Computed values

compound; symmetry; case; theory; remark; result
CoPtCu2; P2/m; -; DFT (PBE); -; theoretical E_gap 0.00 eV
Ga2AlNAs2; Pm; -; MACE-MPA-0 (machine-learned potential); -; Debye temperature from elastic constants 323.9 K
Pb2NiWO6; Fm-3m; +2% uniaxial strain along [001]; LAK; -; largest single-site spin moment (m_max) 1.729 μB
GeSiO4; P321; -; r2SCAN meta-GGA; -; average volume per atom 16.7 A^3/atom
InGaNSb; Pmm2; -; MACE-MPA-0 (machine-learned potential); doubtful: it relaxed to a cell whose proportions differ from the given one's by over 8%; enthalpy of formation 0.03 eV/atom
Ti2S3O; Amm2; uniaxial strain ∥ [010]: +1.6%, transverse dimensions constant; DFT-LDA; -; "total DOS at the Fermi energy 0.074 states/eV per atom; tension-positive uniaxial stress 3.955 GPa"
Mg2ZnO3; P-6m2; -1.2% strain applied along the [1-100] axis; DFT (PBE); -; "ΔE vs. the undeformed cell 0.527 meV per atom; tension-positive uniaxial stress -1.147 GPa"
ZrCuSi2; P4/nmm; -3% biaxial strain in the (001) plane, other dimensions held; DFT (PBEsol); -; "DOS near EF (about ±0.2 eV) 0.368 states/eV per atom; ΔE vs. the undeformed cell 32.55 meV per atom; mean biaxial stress (tension positive) -12.33 GPa"